formula; symmetry; case; theory; e²qQ/h for ⁶⁹Ga [MHz]; Voronoi spin population of the atom [electrons]
wurtzite GaN; P63mc; Fe on Ga's site next to O on N's site, charge 0, spin 2, about Cs symmetry, nucleus: Ga with 4 N at 1.91 to 1.97 Å, 3.18 Å from the atom with the most spin, mean of 2 alike; DD-PBE0 on HSE06 geometries; -10.8; 0.005